DFT results

We ran PBEsol on HSE06 geometries on C on the Si site neighboring F incorporated on the C sublattice in 4H-silicon carbide (space group #186) (4H polytype, charge 0, spin 1/2, on the hexagonal site of Si and the quasi-cubic site of C, about Cs symmetry, nucleus: Si with 4 C at 1.88 to 1.90 Å, 2.64 Å from the atom with the most spin, mean of 2 alike) (remark: the isotropic part lacks core polarization) and found that its isotropic ²⁹Si hyperfine coupling a is -56.2 MHz and its axial ²⁹Si hyperfine coupling b (A∥ = a + 2b) is -2.87 MHz.

When substitutional B neighboring substitutional Te in Si (silicon) (charge 0, spin 1/2, about Cs symmetry, nucleus: Si with 4 Si at 2.36 Å, 5.8 Å from the atom with the most spin, mean of 2 alike) is calculated with DFT-HSE06 (remark: the cell is far too small for this state; sensitive to the k-mesh; the isotropic part lacks core polarization), the isotropic ²⁹Si hyperfine coupling a is -21.0 MHz and the axial ²⁹Si hyperfine coupling b (A∥ = a + 2b) is -0.27 MHz.

We ran r2SCAN on HSE06 geometries on Se incorporated on the N sublattice in beta-silicon nitride (space group #176) (charge -2, spin 1/2, on the N site with 3 Si at a mean 1.74 Å, about C1 symmetry, nucleus: Si with 3 N at 1.78 to 1.81 Å and 1 Se at 2.33 Å, with the most spin) (remark: this charge is never the stable one; the isotropic part lacks core polarization) and found that its isotropic ²⁹Si hyperfine coupling a is -461 MHz and its axial ²⁹Si hyperfine coupling b (A∥ = a + 2b) is -34.2 MHz.

We ran r2SCAN on HSE06 geometries on Sn incorporated on the Hf sublattice in HfSiO4 (hafnium silicate) (space group #141) (charge +1, spin 1/2, about C1 symmetry, nucleus: Si with 4 O at 1.61 to 1.66 Å, 2.94 Å from the atom with the most spin) (remark: the isotropic part lacks core polarization) and found that its isotropic ²⁹Si hyperfine coupling a is 13.6 MHz and its axial ²⁹Si hyperfine coupling b (A∥ = a + 2b) is -0.51 MHz.